compound & space group & method & abs. cross section per particle volume (small sphere in water, 400–700 nm) [μm²/μm³] & abs. cross section per particle volume (small sphere in water, 700–1350 nm) [μm²/μm³] \\
\hline
RuMnCrSi & F-43m & DFT-r2SCAN & 8.6 & 3.4 \\
AgPt2Sr2 & C2/c & DFT-r2SCAN & 20 & 8.2 \\
ZnAg2La6 & P-3m1 & DFT-r2SCAN & 21 & 4.7 \\
NbTiSi & Pnma & DFT-r2SCAN & 13 & 4.5 \\
CuLi2P & P6_3/mmc & DFT-r2SCAN & 5.0 & 0.95 \\
Ni3Mg9Ca & C2/m & DFT-r2SCAN & 16 & 4.5 \\
PtIr3Ca2Si4 & P-4m2 & DFT-r2SCAN & 22 & 4.6 \\
Sn3Pt2IrY3 & P-62m & DFT-r2SCAN & 11 & 4.7 \\
GaZr3 & I4/mmm & DFT-r2SCAN & 13 & 4.6 \\
Sn2Ga2In5 & C2/m & DFT-r2SCAN & 6.7 & 1.7 \\
InTa4C2As & P-6m2 & DFT-r2SCAN & 12 & 6.1 \\
Sn2GaPd4Sr & R-3m & DFT-r2SCAN & 29 & 4.3 \\